First-principles data

| Formula | Case | Method | Remark | E(+4/-1) − EV, with EV of amorphous InGa3Zn2O8 [eV] |
|---|---|---|---|---|
| N substituting for O near the a-Al2O3/a-InGa3Zn2O8 interface | 6.3 Å into the amorphous InGa3Zn2O8 from interface 1 | TASK | one site in one model; the glass itself may hold the carrier; includes a wider rearrangement of the stack; an unsure charge correction; the same calculation in HSE06 missed its lab check | 1.87 |